DFT results

[ωB97M-V/C-PCM//B3LYP-D4] the aqueous cleavage of the Si-O bond of Si(OH)F2-OSi(OH)3 (a cluster model of SiO2) by water (helped by H3PO4), 3 further explicit waters, etchant at 1 mol/L, associative path (remark: this method missed its lab check): relative Gibbs energy of intermediate 3 (adduct, 25 °C, separated reactants = 0) = 37.9 kJ/mol
[LC-ωPBE-D3(BJ)/SMD//B3LYP-D4] Si-N cleavage reaction in silicon nitride wet etching by aqueous H2F3⁻ (model cluster Si(NHSiH3)F2-NHSiH3), 3 additional explicit water molecules, 1 M etchant, associative mechanism (remark: this method missed its lab check): relative Gibbs energy of intermediate 3 (adduct, 25 °C, separated reactants = 0) = -22.4 kJ/mol, ΔG_IM4 relative to the sum of the isolated reactants (adduct, T = 25 °C) = -80.0 kJ/mol, relative Gibbs energy of the post-reaction complex (25 °C, separated reactants as zero) = -97.1 kJ/mol